Compound & Case & Method & Remark & Partial charge of the reacting O atom at the transition state from Bader analysis [e] & Partial charge of the reacting Mo atom at the transition state from Bader analysis [e] & Partial charge of the reacting C atom at the transition state from Bader analysis [e] \\
\hline
a-SiO2 (4.1 OH/nm²) & reaction [C5H13O2Si]* + Mo(cht)(CO)3 → [C5H13O2Si]Mo(cht)(CO)2* + CO (Mo(cht)(CO)3 = tricarbonyl(cycloheptatriene)molybdenum) at a full inhibitor layer of trimethoxy(propyl)silane (bound by Si(nPr)(OMe)3 + H* → SiC5H13O2* + CH4O; 2.8 per nm²), simulation cell cross-section 1.45 nm² & r2SCAN+rVV10 & an unconfirmed saddle; one patch of a glass that a learned potential made; the slab has a lower form & -1.41 & 1.38 & 1.11 \\